{"formula": "VZn3Ga3", "sg": "R-3m, rhombohedral", "case": "neutral Zn-on-vanadium antisite defect, 28-atom supercell", "xc": "DFT-LDA", "electronic density of states near the Fermi level (within about 0.4 eV) [states/eV per atom]": 0.329}